First-principles data

Calculations on the decomposition of surface-bound CH2CHCHC to surface-bound CHCHCHC and hydrogen adatom on Mo(110) with r2SCAN+rVV10//rev-vdW-DF2 (remark: not checked against measurements) yield an energy of reaction with all species adsorbed separately of -0.69 eV.